Computed values

SrSb5 [No. 12] / r2SCAN+rVV10 / E_f -0.31 eV atom⁻¹
Na2AgPdF6 [No. 1] / r2SCAN / E_f -2.04 eV atom⁻¹